Computed values

Crystal  Space group  Theory  Remark  B/G  Longitudinal speed of sound [km s⁻¹]  S-wave velocity V$_S$ [km s⁻¹]  Mean sound velocity v$_m$ [km s⁻¹]  Debye temperature θ$_D$ [K]  Minimal lattice thermal conductivity (k$_{min}$) [W/mK]
intermetallic Au$_4$Ga$_2$Bi$_3$  No. 12  r2SCAN meta-GGA  metallic, and in good metals electrons carry most of the heat  4.38  2.67  1.12  1.26  133  0.34
intermetallic La$_3$Cu$_3$Au  No. 44  r2SCAN meta-GGA  metallic, and in good metals electrons carry most of the heat  4.14  3.08  1.32  1.49  153  0.38
intermetallic Ta$_{15}$Ru  No. 221  r2SCAN meta-GGA  metallic, and in good metals electrons carry most of the heat  3.55  4.19  1.89  2.14  244  0.65
NaTCM (NaC$_4$N$_3$)  No. 2  r2SCAN meta-GGA  -  3.11  4.26  2.02  2.28  272  0.74